Computed values

PBEsol predicts that LiSeAsS (space group Pm) has a bulk elastic modulus of 36 GPa.

HSE06 gives NiAgIn4 (space group P4/mmm) a bulk elastic modulus of 67 GPa.

PET-OMat-S (machine-learned potential) predicts that the Sc-Pb compound Sc3Pb (space group P63/mmc) has a bulk elastic modulus of 57 GPa.

MACE-MPA-0 (machine-learned potential) predicts that Ni4AgIn (space group Cmmm) has a bulk elastic modulus of 134 GPa.